First-principles data

1. low quartz (silica), Na at an interstitial site, M_tot = 1 μ_B at q = 0, M_tot = 0 μ_B at q = -1, metastable state at q = -1: hybrid DFT (HSE06) (remark: one charge is never the lowest (negative U); one vibration describes it poorly; such values missed their lab check) Huang Rhys factor (charge 0, from the geometry of charge -1) 94, effective phonon energy (charge 0, along the 0/-1 configuration coordinate) 34 meV, Huang Rhys factor (charge -1, from the geometry of charge 0) 35, effective phonon energy (charge -1, along the 0/-1 configuration coordinate) 50 meV, emission width at 0 K (hole capture at charge -1) 0.62 eV